Ti₄C₃Sb in R3̄m by PET-OMAD-S (machine-learned potential) => ΔHf -0.9 eV/atom
Ta₂CoIrGe₂ in Pmc2₁, -1.2% biaxial strain in the (100) plane by r²SCAN => theoretical band gap 0.0 eV
MnAuIn in I4mm by LDA => magnetization M 1.2 μ_B/atom
Na₂SnBrI₃ in I4mm by HSE06 => lattice constant a 6.196 Å, c 15.96 Å, density 3.388 g cm⁻³, mean nearest-neighbor separation 2.916 Å, d_min(Sn–first shell) 2.817 Å, longest Sn bond length in the first coordination shell 3.162 Å
Pd2AgCu3 in Fddd by HSE06 => cell volume per atom 14 Å³ per atom
Pd₅Ag in C2/m by PBEsol => cell volume per atom 15 Å³ per atom
In₄Al₃N₇ in R3m by PET-OMAD-S (machine-learned potential) => C44 110.9 GPa, Poisson's ratio (Hill) 0.241, aggregate compressional wave velocity VP 7.110 km/s, polycrystalline transverse sound velocity 4.155 km/s, θD from the mean sound velocity 622.4 K
Ta5Os in P4/mmm by PBEsol => C33 338.7 GPa, C44 114.4 GPa, Poisson's ratio (Hill) 0.326, aggregate compressional wave velocity VP 4.550 km/s, polycrystalline transverse sound velocity 2.313 km/s, θD from the mean sound velocity 300.5 K
K2NiF4-type C2S, at 8 GPa by HSE06 => theoretical direct gap Eg,dir 6.984 eV, hole effective mass (harmonic mean over directions) 1.051 m₀
FeCuSi in Cmcm by HISS => theoretical band gap 0.0 eV
TiMnFe₂Ir₂Al₂ in I4̄ by PBEsol => cell volume per atom 13 Å³ per atom
InHfZr₂N₄ in P2/m by r²SCAN => ΔHf -1.3 eV/atom